DFT results

- NiOs (P4/mmm), (201) surface, no spin: r2SCAN surface energy σ 2.7 J/m2
- Y3Pt5 (P-62m), (10-10) surface: r2SCAN surface energy σ 1.6 J/m2
- (001) Li$_3$Nd$_2$(BO$_3$)$_3$ surface (P2$_1$/c): r2SCAN surface energy σ 1.1 J/m2
- V$_2$O(PO$_4$) (I4$_1$/amd), (112) surface plane: r2SCAN surface energy σ 1.4 J/m2
- (121) YRhO$_3$ surface (Pnma): PBEsol surface energy σ 1.7 J/m2
- (10$\bar{1}$1) WC-type RuB surface: r2SCAN surface energy σ 3.0 J/m2
- (11$\bar{2}$2) SrPd$_2$Ag$_3$ surface (P6/mmm): r2SCAN surface energy σ 1.1 J/m2
- (001) La$_3$ZnO surface (Cmcm): r2SCAN+rVV10 surface energy σ 1.1 J/m2